| Formula | Case | Method | Remark | gas-phase electronic contribution to the activation free energy at 25 °C [kJ mol⁻¹] | Continuum solvation term of the activation Gibbs energy ΔG‡ at 25 °C [kJ mol⁻¹] | ZPE contribution to ΔG‡ at 25 °C [kJ mol⁻¹] | Thermal enthalpy component of the free energy barrier at 25 °C [kJ mol⁻¹] | Activation entropy term −TΔS‡ at 25 °C [kJ mol⁻¹] |
|---|---|---|---|---|---|---|---|---|
| aqueous-phase rupture of the Si-H bond of Si(OSiH3)(SiH3)2-H (Si native oxide cluster) by HF2⁻ accompanied by NH4⁺ | microsolvated by 3 additional H2O, c(preassociated etchant) = 1 mol/L, associative path | ωB97M-V/SMD//B3LYP-D4 | this method missed its lab check | 23.9 | -15.8 | 0.8 | 0.4 | 54.5 |